Calculated properties

At the DFT-r2SCAN level, the Sn–O complex (Sn_Ga–O_i) in monoclinic gallium sesquioxide (charge -1, O position with CN 3 and d(O–Ga) = 1.84–1.94 Å, plus Ga position with CN 6 and d(Ga–O) = 1.94–2.07 Å) shows a Bader charge of Ga (one atom 2.9 Å from the defect's centre) of 1.95 e, a Bader charge of O (one atom 3.0 Å from the defect's centre) of -1.31 e, a Bader charge of Ga (one atom 3.1 Å from the defect's centre) of 1.94 e, a Bader charge of O (mean over 2 atoms 3.4 Å from the defect's centre) of -1.30 e, a Bader charge of O (one atom 3.5 Å from the defect's centre) of -1.31 e and a Bader charge of O (one atom 3.7 Å from the defect's centre) of -1.29 e.